Simulation summary

## orthorhombic Mg2CuIn3 [Cmcm, #63]
r2SCAN meta-GGA results
imaginary part of the dielectric constant due to interband transitions at 3 eV: 7.6
imaginary part of the dielectric constant due to interband transitions at 5 eV: 2.2

## ScMgNi4 [F-43m]
r2SCAN meta-GGA results
imaginary part of the dielectric constant due to interband transitions at 0.5 eV: 92
imaginary part of the dielectric constant due to interband transitions at 0.75 eV: 81
imaginary part of the dielectric constant due to interband transitions at 1 eV: 41
imaginary part of the dielectric constant due to interband transitions at 1.25 eV: 38
imaginary part of the dielectric constant due to interband transitions at 1.5 eV: 35
imaginary part of the dielectric constant due to interband transitions at 2 eV: 14

## orthorhombic La3Pt3Si7 [Amm2, #38]
r2SCAN meta-GGA results
imaginary part of the dielectric constant due to interband transitions at 3 eV: 14
imaginary part of the dielectric constant due to interband transitions at 5 eV: 8.3

## YbPd3 [Pm-3m]
r2SCAN meta-GGA results
imaginary part of the dielectric constant due to interband transitions at 3 eV: 17
imaginary part of the dielectric constant due to interband transitions at 5 eV: 11

## Hf2Pt3Zn2 [C2/m]
r2SCAN meta-GGA results
imaginary part of the dielectric constant due to interband transitions at 0.5 eV: 51
imaginary part of the dielectric constant due to interband transitions at 0.75 eV: 49
imaginary part of the dielectric constant due to interband transitions at 1 eV: 37
imaginary part of the dielectric constant due to interband transitions at 1.25 eV: 27
imaginary part of the dielectric constant due to interband transitions at 1.5 eV: 25
imaginary part of the dielectric constant due to interband transitions at 2 eV: 17

## orthorhombic Pt4Zn4Ga3 [Immm, #71]
r2SCAN meta-GGA results
imaginary part of the dielectric constant due to interband transitions at 0.5 eV: 76
imaginary part of the dielectric constant due to interband transitions at 0.75 eV: 44
imaginary part of the dielectric constant due to interband transitions at 1 eV: 33
imaginary part of the dielectric constant due to interband transitions at 1.25 eV: 22
imaginary part of the dielectric constant due to interband transitions at 1.5 eV: 17
imaginary part of the dielectric constant due to interband transitions at 2 eV: 11

## orthorhombic HfCoB4 [Pbam, #55]
r2SCAN meta-GGA results
imaginary part of the dielectric constant due to interband transitions at 0.5 eV: 64
imaginary part of the dielectric constant due to interband transitions at 0.75 eV: 51
imaginary part of the dielectric constant due to interband transitions at 1 eV: 34
imaginary part of the dielectric constant due to interband transitions at 1.25 eV: 25
imaginary part of the dielectric constant due to interband transitions at 1.5 eV: 20
imaginary part of the dielectric constant due to interband transitions at 2 eV: 15

## tetragonal Zr2MnPt [P4/mmm, #123]
r2SCAN meta-GGA results
imaginary part of the dielectric constant due to interband transitions at 3 eV: 11
imaginary part of the dielectric constant due to interband transitions at 5 eV: 11